Simulation summary

With r2SCAN ΔSCF, we obtain for a Zn atom (with a share of the trapped electrons; neighbours O at 2.01, 2.05, 2.06 and 2.29 Å; nearest metal Zn at 2.63 Å; 1.67 Å from the defect) at an O vacancy with one H 2.5 Å away (charge -1; as H on metal; the missing O was bonded to 1 In and 3 Zn; the metals nearest to the vacant site are Zn at 1.5 Å, Zn at 1.7 Å, In at 2.1 Å, Zn at 2.1 Å and Zn at 3.1 Å) in amorphous InZnO_x (In/Zn = 1/3) (remark: not checked against measurements; a learned potential made the glass; it may ionize in a larger cell; metals trap two of the electrons, and in HSE06 such forms are almost never as stable as charge +1; without the cell's charged background, about 0.2 eV higher per unit of positive charge) a ΔBE(Zn 2p) relative to the Zn mean in the defect-free film of 0.08 eV.

Calculations on the metal atom (of those within 4 Å) whose 1s level changes most at an O vacancy (charge +2) in amorphous In-Ga-Zn-O (In:Ga:Zn = 5:1:6) with LAK ΔSCF on r2SCAN geometries (remark: not checked against measurements; a learned potential made the glass; without the cell's charged background, about 0.2 eV higher per unit of positive charge; some sites include a lasting rearrangement of the glass) yield a Zn 2p ⟨ΔE<sub>b</sub>⟩ over 14 Zn sites (zero at the mean Zn binding energy of the film without defects) of 0.53 eV, a Zn 2p XPS binding-energy shift from the element's average in the defect-free film (lowest of 14 sites occupied by Zn) of -0.33 eV, a maximum ΔE<sub>B</sub>(Zn 2p) over 14 Zn-occupied sites, referenced to the mean for Zn in the defect-free film of 0.98 eV, a Zn 2p XPS binding-energy shift from the element's average in the defect-free film (mean over the 5 sites 3-fold coordinated by O) of 0.86 eV and a Zn 2p XPS binding-energy shift from the element's average in the defect-free film (mean over the 8 sites 4-fold coordinated by O) of 0.34 eV.